Compound, Space group, Theory, Bulk modulus divided by modulus of rigidity, Longitudinal wave velocity [km/s], Speed of sound (transverse waves) [km/s], Average acoustic velocity [km/s], θ_Debye [K], Amorphous limit of the lattice thermal conductivity [W/m·K]
orthorhombic I1 O2 Pa1, "Cmcm, No. 63", r2SCAN+rVV10, 1.68, 3.62, 2.09, 2.32, 240, 0.53